DFT results

Ba3 Nb1 O9 Sr1 Ta1 (P3m1, #156) (+3% biaxial strain in the (0001) plane) was studied in GGA-PBEsol (remark: doubtful: two programs disagree under PBEsol), where its strain energy equals 14.28 meV/atom.
Ga1 N6 Sc4 Y1 (P2/m, #10) (+3% uniaxial strain along [100]) was studied in SevenNet-l3i5 (machine-learned potential), where its strain energy equals 9.155 meV/atom and its uniaxial stress (+ tensile, − compressive) equals 8.056 GPa.
Within PET-OMat-S (machine-learned potential), Ca5B3O9F (Cm) (+4.5% shear strain between [100] and [010]) is found to have a strain energy of 3.962 meV/atom and a tangential stress of 2.155 GPa.
Sn4Se3SC4N4F4 (Pm) (-1.5% biaxial strain in the (001) plane) was studied in r2SCAN+rVV10, where its strain energy equals 1.030 meV/atom and its average of the two in-plane principal stresses (tension taken as positive) equals -0.482 GPa.
In6AlSb7 (R3m) (-1% uniaxial strain along [0001]) was studied in r²SCAN, where its strain energy equals 0.849 meV/atom and its uniaxial stress (+ tensile, − compressive) equals -0.771 GPa.
Within SevenNet-0 (machine-learned potential), Ba3 Ga1 In2 Mg3 (P-62m, #189) (+2% biaxial strain in the (11-20) plane) is found to have a strain energy of 2.241 meV/atom and an average of the two in-plane principal stresses (tension taken as positive) of 0.489 GPa.
Cs4 O4 Pt1 (C2/m, #12) (+1.5% biaxial strain in the (001) plane) was studied in SevenNet-0 (machine-learned potential), where its strain energy equals 1.790 meV/atom and its average of the two in-plane principal stresses (tension taken as positive) equals 0.716 GPa.
Al2 C2 N3 V3 (R3m, #160) (-2% biaxial strain in the (10-10) plane) was studied in MACE-MPA-0 (machine-learned potential), where its strain energy equals 10.01 meV/atom and its average of the two in-plane principal stresses (tension taken as positive) equals -9.401 GPa.
Within r2SCAN+D3(BJ), HfSe3 (Cmcm) (-0.5% biaxial strain in the (010) plane) is found to have a strain energy of 0.514 meV/atom and an average of the two in-plane principal stresses (tension taken as positive) of -0.672 GPa.
Within SevenNet-l3i5 (machine-learned potential), Pb1 Se5 Sn4 (C2/m, #12) (+2.4% biaxial strain in the (001) plane) is found to have a strain energy of 7.587 meV/atom and an average of the two in-plane principal stresses (tension taken as positive) of 1.788 GPa.
Al4 As1 Ga2 P5 (P3m1, #156) (-4.5% biaxial strain in the (0001) plane, other dimensions held) was studied in GFN1-xTB (tight binding), where its strain energy equals 52.22 meV/atom and its average of the two in-plane principal stresses (tension taken as positive) equals -9.656 GPa.
Within PET-OMAD-S (machine-learned potential), ordered BeS0.5Se0.5 (I-42d, #122) (-1% biaxial strain in the (100) plane) is found to have a strain energy of 1.365 meV/atom and an average of the two in-plane principal stresses (tension taken as positive) of -1.482 GPa.